DFT results

According to LAK on r2SCAN geometries, an In atom (neighbours O at 2.07, 2.09, 2.20, 2.22 and 2.32 Å; nearest metal Zn at 2.82 Å; 5.71 Å from the defect) at an O vacancy holding one H (charge 0; as H on metal; the missing O was bonded to 1 In, 1 Ga and 1 Zn; nearest metals Zn at 2.1 Å, Ga at 2.2 Å, In at 2.3 Å, Zn at 2.8 Å and In at 3.0 Å) in low-density amorphous structure of InGaZnO4 at 5.24 grams per cubic centimetre (remark: not checked against measurements; a learned potential made the glass; the isotropic part lacks core polarization; this form is never the stable one in HSE06) has a Fermi contact term for ¹¹⁵In of 43.5 MHz, an A_min(¹¹⁵In) (hyperfine principal value of smallest magnitude) of 43.0 MHz, an intermediate-magnitude principal value of the ¹¹⁵In hyperfine tensor of 43.2 MHz and a largest-magnitude principal value of the ¹¹⁵In hyperfine tensor of 44.2 MHz.